Crystal	Space group	Method	Bare Drude plasma energy [eV]	Lowest unscreened intraband plasma energy over electric-field directions [eV]	Fraction of incident sunlight absorbed by an opaque specimen [%]	VLT (10 nm film) [%]	Hyperbolic spectral bandwidth Δ(ħω) [eV]	Average interband dielectric loss factor ε″ over the 800–2500 nm band
tetragonal Fe4CoPt3	I4/mmm, tetragonal	r²SCAN	5.98	5.65	37	17	0.00	26